Relaxed structures from a DFT study of COOH adsorbed on Ir(211) precovered with 1.6 (EtCp) per nm²

They can include metastable forms and reference structures, such as a clean host or a free molecule. Learned potentials proposed many of the starting structures, and made any amorphous part.

A slab (C22H28Ir120O2), relaxed in rev-vdW-DF2 with the first 60 atoms held:
172
Lattice="13.643 0 0 -2.7286 13.3674 0 0 0 25" pbc="T T F"
Ir 6.822 0 6
Ir -0.273 1.337 6
Ir 6.276 2.674 6
Ir -0.819 4.01 6
Ir 5.73 5.347 6
Ir -1.364 6.684 6
Ir 5.184 8.02 6
Ir -1.91 9.357 6
Ir 4.639 10.694 6
Ir -2.456 12.031 6
Ir 2.183 0.446 6.788
Ir 8.732 1.782 6.788
Ir 1.637 3.119 6.788
Ir 8.186 4.456 6.788
Ir 1.091 5.792 6.788
Ir 7.64 7.129 6.788
Ir 0.546 8.466 6.788
Ir 7.094 9.803 6.788
Ir 0 11.139 6.788
Ir 6.549 12.476 6.788
Ir 11.187 0.891 7.575
Ir 4.093 2.228 7.575
Ir 10.642 3.565 7.575
Ir 3.547 4.901 7.575
Ir 10.096 6.238 7.575
Ir 3.002 7.575 7.575
Ir 9.55 8.912 7.575
Ir 2.456 10.248 7.575
Ir 9.004 11.585 7.575
Ir 1.91 12.922 7.575
Ir 0 0 8.363
Ir 6.549 1.337 8.363
Ir -0.546 2.674 8.363
Ir 6.003 4.01 8.363
Ir -1.091 5.347 8.363
Ir 5.457 6.684 8.363
Ir -1.637 8.02 8.363
Ir 4.912 9.357 8.363
Ir -2.183 10.694 8.363
Ir 4.366 12.031 8.363
Ir 9.004 0.446 9.151
Ir 1.91 1.782 9.151
Ir 8.459 3.119 9.151
Ir 1.364 4.456 9.151
Ir 7.913 5.792 9.151
Ir 0.819 7.129 9.151
Ir 7.367 8.466 9.151
Ir 0.273 9.803 9.151
Ir 6.822 11.139 9.151
Ir -0.273 12.476 9.151
Ir 4.366 0.891 9.938
Ir 10.914 2.228 9.938
Ir 3.82 3.565 9.938
Ir 10.369 4.901 9.938
Ir 3.274 6.238 9.938
Ir 9.823 7.575 9.938
Ir 2.729 8.912 9.938
Ir 9.277 10.248 9.938
Ir 2.183 11.585 9.938
Ir 8.732 12.922 9.938
Ir 13.352 1.327 10.723
Ir 6.248 2.668 10.725
Ir 12.799 3.997 10.724
Ir 5.702 5.341 10.719
Ir 12.249 6.687 10.71
Ir 5.158 8.021 10.723
Ir 11.707 9.352 10.718
Ir 4.62 10.69 10.719
Ir 11.16 12.032 10.73
Ir 4.067 13.361 10.725
Ir 8.166 4.447 11.445
Ir 0.518 8.461 11.449
Ir 2.166 0.452 11.477
Ir 8.716 1.77 11.453
Ir 1.615 3.103 11.483
Ir 1.058 5.778 11.461
Ir 7.606 7.129 11.454
Ir 7.068 9.812 11.479
Ir -0.026 11.141 11.454
Ir 6.528 12.463 11.482
Ir 11.2 0.894 12.33
Ir 4.094 2.218 12.286
Ir 10.651 3.563 12.297
Ir 3.556 4.891 12.286
Ir 10.097 6.22 12.277
Ir 3.004 7.576 12.259
Ir 9.554 8.929 12.275
Ir 2.462 10.256 12.27
Ir 9.005 11.594 12.286
Ir 1.922 12.917 12.322
Ir 6.554 1.343 13.131
Ir -0.543 2.665 13.105
Ir 6.005 4.011 13.131
Ir 12.54 5.36 13.092
Ir 5.447 6.674 13.136
Ir 4.9 9.356 13.127
Ir 11.458 10.695 13.125
Ir 4.37 12.037 13.124
Ir -2.712 13.366 13.144
Ir 12.001 8.024 13.151
Ir 8.403 3.118 13.746
Ir 8.974 0.467 13.765
Ir 1.326 4.485 13.778
Ir 7.88 5.791 13.768
Ir 0.78 7.124 13.77
Ir 7.332 8.427 13.756
Ir 0.231 9.785 13.769
Ir -0.291 12.44 13.761
Ir 1.855 1.788 13.92
Ir 6.765 11.12 13.905
Ir 3.172 6.258 14.5
Ir 9.719 7.552 14.486
Ir 2.114 11.548 14.534
Ir 4.291 0.852 14.559
Ir 10.852 2.25 14.59
Ir 3.749 3.594 14.557
Ir 10.272 4.931 14.602
Ir 2.64 8.882 14.568
Ir 9.195 10.184 14.555
Ir 8.649 12.909 14.568
H 0.22 4.407 15.823
C 2.083 1.848 16.101
C 6.95 11.133 16.081
H 7.192 0.939 16.216
H -1.559 10.601 16.181
C 3.139 0.82 16.378
C 2.772 3.152 16.402
H -0.541 6.716 16.447
C 2.594 9.627 16.391
C 8.038 10.142 16.372
C 7.586 12.458 16.38
H 1.079 1.678 16.513
C 10.083 2.723 16.549
C 9.627 4.143 16.545
H 5.946 10.935 16.48
C 11.532 2.75 16.609
C 4.17 2.912 16.644
O 2.326 10.873 16.559
C 4.404 1.451 16.68
C 11.953 4.14 16.676
C 10.792 4.98 16.718
H 7.81 9.13 16.713
C 9.277 10.818 16.68
C 8.988 12.272 16.656
H 0.16 13.178 16.711
H 6.994 13.295 16.748
H 2.246 4.016 16.802
H 8.617 4.437 16.829
C -0.294 4.588 16.817
H 9.461 1.935 16.969
H 12.167 1.943 16.978
H 4.84 3.619 17.135
H 10.799 6.005 17.083
C 6.895 1.278 17.222
H 6.99 2.376 17.239
C -0.098 6.048 17.205
C -1.865 10.819 17.216
H 9.618 12.985 17.192
H 0.971 6.297 17.265
H -1.856 11.914 17.34
H 10.41 9.143 17.358
C 5.471 0.831 17.541
H 0.222 3.905 17.515
O 2.834 8.927 17.515
C 10.395 10.237 17.506
H 2.668 13.103 17.471
H -1.11 10.396 17.896
H 7.599 0.864 17.962
H -0.559 6.272 18.181
H 2.746 9.55 18.271
H 5.234 1.101 18.59
H 10.141 10.409 18.572

A slab (C22H28Ir120O2), relaxed in rev-vdW-DF2 with the first 60 atoms held:
172
Lattice="13.643 0 0 -2.7286 13.3674 0 0 0 25" pbc="T T F"
Ir 6.822 0 6
Ir -0.273 1.337 6
Ir 6.276 2.674 6
Ir -0.819 4.01 6
Ir 5.73 5.347 6
Ir -1.364 6.684 6
Ir 5.184 8.02 6
Ir -1.91 9.357 6
Ir 4.639 10.694 6
Ir -2.456 12.031 6
Ir 2.183 0.446 6.788
Ir 8.732 1.782 6.788
Ir 1.637 3.119 6.788
Ir 8.186 4.456 6.788
Ir 1.091 5.792 6.788
Ir 7.64 7.129 6.788
Ir 0.546 8.466 6.788
Ir 7.094 9.803 6.788
Ir 0 11.139 6.788
Ir 6.549 12.476 6.788
Ir 11.187 0.891 7.575
Ir 4.093 2.228 7.575
Ir 10.642 3.565 7.575
Ir 3.547 4.901 7.575
Ir 10.096 6.238 7.575
Ir 3.002 7.575 7.575
Ir 9.55 8.912 7.575
Ir 2.456 10.248 7.575
Ir 9.004 11.585 7.575
Ir 1.91 12.922 7.575
Ir 0 0 8.363
Ir 6.549 1.337 8.363
Ir -0.546 2.674 8.363
Ir 6.003 4.01 8.363
Ir -1.091 5.347 8.363
Ir 5.457 6.684 8.363
Ir -1.637 8.02 8.363
Ir 4.912 9.357 8.363
Ir -2.183 10.694 8.363
Ir 4.366 12.031 8.363
Ir 9.004 0.446 9.151
Ir 1.91 1.782 9.151
Ir 8.459 3.119 9.151
Ir 1.364 4.456 9.151
Ir 7.913 5.792 9.151
Ir 0.819 7.129 9.151
Ir 7.367 8.466 9.151
Ir 0.273 9.803 9.151
Ir 6.822 11.139 9.151
Ir -0.273 12.476 9.151
Ir 4.366 0.891 9.938
Ir 10.914 2.228 9.938
Ir 3.82 3.565 9.938
Ir 10.369 4.901 9.938
Ir 3.274 6.238 9.938
Ir 9.823 7.575 9.938
Ir 2.729 8.912 9.938
Ir 9.277 10.248 9.938
Ir 2.183 11.585 9.938
Ir 8.732 12.922 9.938
Ir 13.346 1.324 10.72
Ir 6.249 2.668 10.716
Ir 12.797 4.001 10.718
Ir 5.699 5.345 10.712
Ir 12.249 6.688 10.711
Ir 5.156 8.023 10.723
Ir 11.709 9.351 10.719
Ir 4.619 10.689 10.719
Ir 11.159 12.026 10.724
Ir 4.063 13.357 10.724
Ir 8.162 4.448 11.448
Ir 2.168 0.439 11.453
Ir 8.71 1.769 11.462
Ir 1.61 3.112 11.464
Ir 1.059 5.783 11.463
Ir 7.609 7.13 11.456
Ir 0.518 8.46 11.455
Ir 7.067 9.809 11.479
Ir -0.023 11.138 11.456
Ir 6.526 12.462 11.483
Ir 11.198 0.891 12.326
Ir 4.095 2.226 12.279
Ir 10.652 3.562 12.294
Ir 3.548 4.893 12.291
Ir 10.101 6.221 12.275
Ir 3.006 7.572 12.27
Ir 9.559 8.928 12.276
Ir 2.46 10.26 12.277
Ir 9.004 11.59 12.284
Ir 1.908 12.933 12.348
Ir 6.553 1.34 13.101
Ir -0.538 2.661 13.102
Ir 6 4.016 13.102
Ir 12.548 5.354 13.089
Ir 5.455 6.678 13.128
Ir 4.901 9.356 13.124
Ir -2.183 10.694 13.121
Ir 4.372 12.034 13.126
Ir -1.636 8.022 13.155
Ir -2.71 13.354 13.151
Ir 8.977 0.47 13.768
Ir 1.866 1.767 13.758
Ir 8.411 3.121 13.752
Ir 1.333 4.458 13.797
Ir 7.886 5.785 13.774
Ir 0.785 7.115 13.776
Ir 7.337 8.423 13.759
Ir 0.234 9.79 13.773
Ir -0.292 12.466 13.779
Ir 6.763 11.12 13.907
Ir 3.178 6.246 14.511
Ir 9.724 7.546 14.488
Ir 2.109 11.552 14.54
Ir 4.322 0.876 14.644
Ir 10.858 2.245 14.59
Ir 3.769 3.565 14.566
Ir 10.296 4.927 14.595
Ir 2.64 8.884 14.569
Ir 9.195 10.181 14.554
Ir 8.652 12.906 14.563
H 0.355 4.243 15.733
C 6.956 11.132 16.082
H 6.632 1.846 16.195
H -1.553 10.489 16.161
C 5.548 1.93 16.276
H 6.424 4.697 16.301
C 4.855 3.25 16.401
C 2.647 9.632 16.389
C 8.04 10.137 16.372
C 7.598 12.455 16.378
H 4.327 6.091 16.452
H 5.952 10.938 16.484
C 3.358 1.431 16.639
C 10.134 2.743 16.568
C 11.582 2.658 16.623
C 3.45 2.918 16.593
C 9.785 4.194 16.572
H -0.195 6.503 16.64
O 2.386 10.88 16.563
C 9.001 12.262 16.649
C 4.681 0.875 16.737
C 12.117 4.002 16.671
C 11.024 4.937 16.668
H 7.809 9.125 16.712
C 9.284 10.807 16.676
C -0.1 4.336 16.783
H 7.012 13.295 16.75
H 2.448 0.893 16.9
H 8.825 4.561 16.935
H 12.157 1.8 16.97
H 9.457 1.997 16.986
C 5.617 4.412 17.001
H 11.12 5.967 17.008
H 2.739 3.545 17.134
H 2.239 13.272 17.14
C -1.851 10.766 17.184
H -1.817 11.866 17.247
H 9.639 12.971 17.181
H 0.42 3.541 17.346
C 0.226 5.73 17.304
H 1.314 5.891 17.325
C 4.793 5.639 17.363
H 10.388 9.128 17.388
O 2.93 8.936 17.507
C 10.399 10.225 17.506
H 5.424 6.425 17.802
H 6.117 4.035 17.917
H -1.102 10.363 17.883
H 3.981 5.408 18.07
H -0.171 5.885 18.32
H 2.864 9.561 18.264
H 10.161 10.432 18.569

A slab (C22H28Ir120O2), relaxed in rev-vdW-DF2 with the first 60 atoms held:
172
Lattice="13.643 0 0 -2.7286 13.3674 0 0 0 25" pbc="T T F"
Ir 6.822 0 6
Ir -0.273 1.337 6
Ir 6.276 2.674 6
Ir -0.819 4.01 6
Ir 5.73 5.347 6
Ir -1.364 6.684 6
Ir 5.184 8.02 6
Ir -1.91 9.357 6
Ir 4.639 10.694 6
Ir -2.456 12.031 6
Ir 2.183 0.446 6.788
Ir 8.732 1.782 6.788
Ir 1.637 3.119 6.788
Ir 8.186 4.456 6.788
Ir 1.091 5.792 6.788
Ir 7.64 7.129 6.788
Ir 0.546 8.466 6.788
Ir 7.094 9.803 6.788
Ir 0 11.139 6.788
Ir 6.549 12.476 6.788
Ir 11.187 0.891 7.575
Ir 4.093 2.228 7.575
Ir 10.642 3.565 7.575
Ir 3.547 4.901 7.575
Ir 10.096 6.238 7.575
Ir 3.002 7.575 7.575
Ir 9.55 8.912 7.575
Ir 2.456 10.248 7.575
Ir 9.004 11.585 7.575
Ir 1.91 12.922 7.575
Ir 0 0 8.363
Ir 6.549 1.337 8.363
Ir -0.546 2.674 8.363
Ir 6.003 4.01 8.363
Ir -1.091 5.347 8.363
Ir 5.457 6.684 8.363
Ir -1.637 8.02 8.363
Ir 4.912 9.357 8.363
Ir -2.183 10.694 8.363
Ir 4.366 12.031 8.363
Ir 9.004 0.446 9.151
Ir 1.91 1.782 9.151
Ir 8.459 3.119 9.151
Ir 1.364 4.456 9.151
Ir 7.913 5.792 9.151
Ir 0.819 7.129 9.151
Ir 7.367 8.466 9.151
Ir 0.273 9.803 9.151
Ir 6.822 11.139 9.151
Ir -0.273 12.476 9.151
Ir 4.366 0.891 9.938
Ir 10.914 2.228 9.938
Ir 3.82 3.565 9.938
Ir 10.369 4.901 9.938
Ir 3.274 6.238 9.938
Ir 9.823 7.575 9.938
Ir 2.729 8.912 9.938
Ir 9.277 10.248 9.938
Ir 2.183 11.585 9.938
Ir 8.732 12.922 9.938
Ir 6.791 0 10.717
Ir 13.346 1.335 10.721
Ir 6.249 2.666 10.718
Ir 12.799 4.009 10.72
Ir 5.702 5.349 10.726
Ir 12.254 6.676 10.724
Ir 5.165 8.017 10.725
Ir 11.705 9.352 10.725
Ir 4.617 10.686 10.723
Ir 11.161 12.019 10.716
Ir 2.157 0.446 11.452
Ir 8.706 1.775 11.452
Ir 1.606 3.129 11.486
Ir 8.162 4.456 11.451
Ir 1.064 5.779 11.48
Ir 7.617 7.137 11.472
Ir 0.527 8.451 11.453
Ir 7.074 9.793 11.481
Ir -0.026 11.129 11.451
Ir 6.526 12.463 11.464
Ir 11.194 0.887 12.275
Ir 4.098 2.248 12.278
Ir 10.646 3.538 12.295
Ir 3.546 4.91 12.288
Ir 10.103 6.256 12.283
Ir 3.014 7.568 12.299
Ir 9.545 8.922 12.287
Ir 2.465 10.245 12.268
Ir 9.011 11.587 12.326
Ir 1.915 12.9 12.287
Ir 6.544 1.346 13.15
Ir 13.094 2.677 13.095
Ir 5.992 4.011 13.116
Ir 12.544 5.35 13.144
Ir 5.458 6.681 13.129
Ir -1.638 8.033 13.131
Ir 4.905 9.354 13.123
Ir -2.18 10.693 13.143
Ir 4.363 12.038 13.13
Ir -2.714 13.356 13.101
Ir 8.953 0.446 13.756
Ir 1.892 1.744 13.758
Ir 8.423 3.117 13.77
Ir 7.883 5.753 13.752
Ir 0.773 7.147 13.761
Ir 0.233 9.809 13.771
Ir 6.784 11.168 13.769
Ir -0.294 12.467 13.773
Ir 1.31 4.452 13.91
Ir 7.303 8.442 13.892
Ir 4.272 0.857 14.499
Ir 10.26 4.886 14.493
Ir 2.111 11.611 14.543
Ir 10.843 2.255 14.636
Ir 3.737 3.511 14.564
Ir 3.189 6.255 14.556
Ir 9.737 7.517 14.56
Ir 2.637 8.934 14.558
Ir 9.173 10.234 14.571
Ir 8.71 12.957 14.566
C 1.501 4.513 16.089
C 7.456 8.43 16.063
C 12.377 1.916 16.245
H -0.341 2.484 16.178
H 6.633 4.002 16.197
H -1.046 7.936 16.189
H 0.835 0.103 16.252
C 12.375 0.426 16.341
C 2.587 3.518 16.386
C 2.138 5.838 16.383
C 8.564 7.463 16.368
H 6.45 8.212 16.445
C 2.666 9.694 16.376
C 8.056 9.768 16.363
H 0.501 4.341 16.508
C 10.988 0.058 16.602
O 2.411 10.936 16.557
C 10.217 1.331 16.659
C 11.127 2.439 16.739
H 2.363 2.512 16.749
C 3.826 4.198 16.687
C 3.538 5.651 16.657
H 8.358 6.447 16.711
H 1.561 6.693 16.735
C 9.78 8.171 16.692
C 9.455 9.616 16.669
H 7.434 10.599 16.698
H 10.843 12.036 16.677
H 9.159 1.384 16.913
C 10.893 13.119 16.855
H 10.935 3.429 17.151
C 6.322 4.216 17.232
H 4.164 6.385 17.166
C -1.358 8.213 17.208
H 10.047 10.335 17.235
H 7.954 12.566 17.204
H -1.361 9.314 17.259
H 4.967 2.527 17.37
H 6.319 5.31 17.36
H 10.934 6.529 17.414
C 4.943 3.62 17.516
C 10.909 7.626 17.527
O 2.968 8.993 17.491
H 7.076 3.797 17.916
H -0.603 7.844 17.919
H 2.919 9.621 18.248
C 0.224 0.053 18.339
H 0.314 1.136 18.518
H 4.684 3.792 18.581
H 10.66 7.83 18.588
H -1.572 12.945 18.679
H 10.314 13.047 18.966
